compound  symmetry  system  functional  remark  result
wurtzite aluminum nitride  -  beryllium–scandium complex (BeAl–ScAl), charge +1, spin 1, about C1 symmetry, nucleus: Al with 4 N at 1.87 to 1.89 Å, 1.89 Å from the atom with the most spin  DFT-HSE06  the isotropic part lacks core polarization  ²⁷Al isotropic hyperfine coupling constant -13.7 MHz; ²⁷Al anisotropic hyperfine constant b (A∥ = a + 2b) 0.53 MHz
rearranged form of bare monoclinic HfO2(001), then modified (added HCl: 0.9 per nm²)  -  recoil ejection of HfCl from the surface, HfCl with its shared ligands kicked outward normal to the surface, its Hf bonded to 5 surface O atoms and its Cl atoms making 1 bonds to surface Hf, Hf 1.97 Å under the uppermost atom, 1.06 nm², 0 K  DFT-r2SCAN  -  mean Hf-O bond length between it and the substrate before the kick 2.09 Å; bond length d_Cl–Hf to the substrate before the impulse 2.74 Å; intragroup Hf-Cl bond length before the kick 2.56 Å; total Bader charge of the group before recoil 1.86 e; initial Bader charge of the Hf recoil atom 2.57 e; mean Bader charge ⟨q_Hf⟩ of its bonding partners before the recoil 2.61 e
amorphous SiO2 with 4.1 F per nm²  -  etch step (*O)SiF3 + HF(g) → *OH + SiF4(g) (HF breaking the last Si-O back bond; once the site has reacted with 2 HF), at the Si that starts bonded to F at 1.56, F at 1.57, F at 1.57 and O at 1.60 Å, whose 1.60 Å bond breaks, 1.45 nm² cell  r2SCAN+rVV10  one patch of a glass that a learned potential made; one site of one small amorphous model; the surface is metastable, as it has a lower form  Si-F distance at the transition state (a bond that the reaction forms) 1.85 Å; O-H distance at the transition state (a bond that the reaction forms) 1.24 Å; scissile F–H bond length in the transition structure 1.14 Å; scissile Si–O bond length in the transition structure 1.75 Å; ν_imag(TS) (lower bound) 764 cm⁻¹
an O vacancy in amorphous Ga-Zn oxide (Ga:Zn = 1:2)  -  mean over sites  HSE06 + transition-state theory with r2SCAN prefactors  a learned potential made the glass; not checked against measurements  log10(k/s⁻¹) for the lowest-barrier vacancy jump at 100 °C, q = +2 2.6; log10(k/s⁻¹) for the lowest-barrier vacancy jump at 250 °C, q = +2 5.5; log10(k/s⁻¹) for the lowest-barrier vacancy jump at 400 °C, q = +2 7.2
amorphous InGaZnO4 surface model (OH coverage = 6.9 nm⁻²)  -  band of the Ga-O stretch of O bonded to Ga and Si (mixed with the Si-O stretch of O bonded to Ga and Si; 2 modes per cell) at the reacting site after the step O-H* + O-SiH3* → (O)2SiH2* + H2 (earlier: SiH3(NiPr2) binds at O-H and loses NiPr2 as HNiPr2), A_cell = 1.2 nm²  r2SCAN+rVV10  such values missed their lab check in r2SCAN+rVV10; one small patch, and a learned potential made the glass; the product may have lower forms  intensity-weighted centroid of the harmonic frequencies 553 cm⁻¹; harmonic frequency with H replaced by D 520 cm⁻¹
ordered Hf0.5Zr0.5O2  Pc, monoclinic  aluminum–tungsten complex (AlHf–WHf), polar orthorhombic phase, Hf and Zr in alternate (001) planes, charge 0, spin 1/2, about C1 symmetry, nucleus: O with 1 Al at 2.07 Å, 2 Zr at 2.16 to 2.35 Å and 1 W at 2.23 Å, 2.23 Å from the atom with the most spin  DFT-HSE06  -  ¹⁷O isotropic hyperfine coupling constant -1.65 MHz; uniaxial hyperfine constant b of the oxygen-17 nucleus (A∥ = a + 2b) -4.17 MHz; ¹⁷O quadrupole coupling constant -1.40 MHz; η_EFG 0.63; ∫(ρ↑ − ρ↓) dV over the atom's Voronoi cell 0.029 electrons; l = 1 component of the spin population in the atom's PAW sphere 0.012 electrons
CH3CH(CH3)OH(ads) → CH3C(CH3)OH(ads) + H(ads) on acetylacetonate-covered Ru(0001) (2.5 ligands/nm²)  -  1.59 nm² cell, acac: acetylacetonate  rev-vdW-DF2  this method missed its lab check on clean surfaces' barriers; the barrier may be too high, as the path starts above the reactants' lowest state  E_a from the adsorbed reactant 1.45 eV; apparent activation barrier, referenced to the gas-phase reactant 0.58 eV
gaseous CF3CH2OH  -  name: 2,2,2-trifluoroethanol  binary-encounter-Bethe (BEB) theory on G0W0 levels//ωB97X-D3(BJ)  not checked against measurements  σ_ion (total, electron impact, 100 eV) 9.24 Å²; σ_ion (total, electron impact, 200 eV) 8.32 Å²; σ_ion (total, electron impact, 500 eV) 5.40 Å²; σ_ion (total, electron impact, 1000 eV) 3.42 Å²
interstitial metal atom, Hf, in a-SiN:H with hydrogen concentration of 20 at.%  -  in the 0 charge state, mean over the most stable site of each cell  DFT-r2SCAN  this method missed its lab check; the glass is a bond-switching model  shortest interatomic distance from Hf 1.91 Å
the gas-phase protolysis MoO2BrF + HF → MoO2F2 + HBr  -  -  ωB97X-D3(BJ)  -  entropy of reaction at 298 K and 1 bar -3.6 J/(mol K); ΔZPVE from reactants to products -4.9 kJ/mol
α-alumina  -  gallium–vacancy complex (GaAl–VAl), charge 0, spin 3/2, about C1 symmetry, nucleus: Ga with 6 O at 1.87 to 2.06 Å, part of the defect, 2.03 Å from the atom with the most spin  DD-PBE0 on HSE06 geometries  a state with opposed spins is lower; the ground state is unsure; the isotropic part lacks core polarization  Fermi contact term for ⁶⁹Ga -29.8 MHz; ⁶⁹Ga anisotropic hyperfine parameter b (A∥ = a + 2b) 0.82 MHz
gaseous BHEt2  -  name: diethylborane  binary-encounter-Bethe (BEB) theory on G0W0 levels//ωB97X-D3(BJ)  not checked against measurements  Maxwellian electron-impact ionization rate coefficient at T_e = 2 eV 2.2e-16 m³/s; Maxwellian electron-impact ionization rate coefficient at T_e = 3 eV 2.3e-15 m³/s; Maxwellian electron-impact ionization rate coefficient at T_e = 5 eV 1.7e-14 m³/s; Maxwellian electron-impact ionization rate coefficient at T_e = 10 eV 9.8e-14 m³/s
V_O with NH added near the interface between amorphous Al2O3 and β-Ga2O3(-201)  -  at a depth of 1.1 Å in amorphous Al2O3 from interface 1  DFT-HSE06  one site in one model; the passivant doesn't stay bonded at the defect; includes a wider rearrangement of the stack; this method missed its lab check  ε(+3/0) − E_VBM(β-Ga2O3) 1.57 eV
Ir (iridium)  Fm-3m, cubic  decohesion at a (111) layer of phosphorus atoms substituting for iridium, phosphorus sheet concentration 3.91/nm², equivalent to 1 in every 4 primitive planar cells, neutral supercell, split at an interlayer distance of 2.22 Å  DFT-r2SCAN  not checked against measurements  energy per unit cross-sectional area to cleave into two relaxed surfaces 4.15 J/m2
gaseous SiH(NCO)  -  name: hydrido(isocyanato)silicon  binary-encounter-Bethe (BEB) theory on Hartree-Fock orbitals with an ωB97M-V threshold  this method missed its lab check  total electron-impact ionization cross section at the peak 7.68 Å²
β-Si3N4(0001) with 6.0 NH2 and 6.0 NH per nm²  -  etch step (*N)SiF3 + H(g) → *N• + SiHF3(g) (H• breaking the last Si-N back bond, from the Si side; once the site has reacted with 2 HF), 1.50 nm² cell  rev-vdW-DF2//r2SCAN+rVV10  r2SCAN+rVV10 missed its lab check on barriers; a lower path may exist; any barrier to the etchant's arrival is left out; semilocal DFT tends to lower or remove radicals' barriers; the saddle covers only a later part of the step; the saddle covers only part of the step  activation energy of the reverse reaction starting from the adsorbed products 0.24 eV
diamond-cubic germanium  -  gallium–vacancy pair (GaGe–VGe), at the measured lattice, charge -1, atom: Ge with 3 Ge at 2.51 Å, 2.0 Å from the defect  HSE06 ΔSCF on r2SCAN geometries  such values missed their lab check; the ground state's spin is unsure; one k-point can split like atoms by about 0.3 eV  Ge 2p core-electron binding energy shift (ΔCEBE) relative to the pristine lattice -0.92 eV
orthorhombic (oIII, Pca2_1) ZrO2 with 1.56% of its oxygen sites left vacant without charge compensation  -  lattice-matched to the (111) plane of the polar phase at +2% biaxial strain, in its own lowest-energy orientation, Zr32O63 supercell  r2SCAN+rVV10  -  average Bader charge of Zr 2.65 e; average Bader charge of O -1.35 e
C-type O₃Y₂  -  Y-site Mn, yttrium site having 6 oxygen neighbours, mean distance 2.28 Å, excess of spin-up over spin-down worth 3 μB at charge +1 and 4 μB at charge 0  DFT-HSE06  such values missed their lab check  lattice relaxation energy in charge state +1, starting from the relaxed structure of charge state 0 1.48 eV; S (q = +1, from the q = 0 geometry) 33; effective vibrational energy ħΩ of the charge +1 state along the +1/0 configuration coordinate 41 meV; lattice relaxation energy in charge state 0, starting from the relaxed structure of charge state +1 1.66 eV; S (q = 0, from the q = +1 geometry) 48; effective vibrational energy ħΩ of the charge 0 state along the +1/0 configuration coordinate 31 meV
perovskite (SrZrO3)_8 containing 1 Zr-site Mg and 2 Sr-site La  -  0 K clamped monodomain response, lowest-energy atomic arrangement found, zero-stress geometry in P1, axes a_pc ≤ b_pc ≤ c_pc  r2SCAN+rVV10 with PBEsol's Born charges and ε∞  this method missed its lab check; the cell is polar, so this may be a frozen ferroelectric's response  lowest principal static dielectric constant 29.6; median eigenvalue of the static permittivity tensor ε_s 29.9; maximum static dielectric eigenvalue ε_max 34.7
gaseous IrCp(CO)(thf)  -  name: carbonyl(cyclopentadienyl)(tetrahydrofuran)iridium  binary-encounter-Bethe (BEB) theory on Hartree-Fock orbitals with an ωB97M-V threshold  not checked against measurements  σ_ion (total, electron impact, 50 eV) 29.3 Å²; σ_ion (total, electron impact, 70 eV) 31.3 Å²; σ_ion (total, electron impact, 100 eV) 30.8 Å²; σ_ion (total, electron impact, 200 eV) 24.9 Å²; σ_ion (total, electron impact, 500 eV) 14.8 Å²; σ_ion (total, electron impact, 1000 eV) 9.03 Å²
a Si dangling bond (backed by three N) with added O near the interface of Si3N4 on the polar faces of Al0.25Ga0.75N  -  1.0 Å into the amorphous Si3N4 from interface 2, the N face, (000-1), of Al0.25Ga0.75N against Si3N4  DFT-HSE06  one site in one model; a metastable level; a lower structure may be missing; the passivant also bonds to other atoms; this method missed its lab check  defect transition level (0/-1) above E_V of Al0.25Ga0.75N 1.09 eV
Ga_As substitutional defect near the Al2O3/In0.5Ga0.5As(001) interface (cation-terminated In0.5Ga0.5As face)  -  Al2O3 on the lower cation-terminated (001) side of In0.5Ga0.5As, interface 2, site 0.7 Å into the In0.5Ga0.5As with a coordination shell of 2 Ga and 2 In  DFT-HSE06  one site in one model; its depth differs with its charge  net spin polarization N↑ − N↓ in charge state -1 1 μB; shortest bond length of the Ga atom, to Ga, charge state -1 2.435 Å; IAO atomic charge of Ga for the defect in charge state -1 -0.32 e; maximum Hirshfeld spin moment on a single atom (Ga), charge state -1 0.24 μB
Zr (zirconium)  P63/mmc, hexagonal  fluorine interstitial (F_i), in 1 bar HF + 1 bar H2, provided no compound precipitates  PBEsol on rescaled r2SCAN geometries  not checked against measurements; beyond the dilute limit, so only a formal value  log10 of the equilibrium concentration of dissolved F in atoms per host atom at 100 °C 9.2; log10 of the equilibrium concentration of dissolved F in atoms per host atom at 400 °C 3.1; log10 of the equilibrium concentration of dissolved F in atoms per host atom at 800 °C 0.4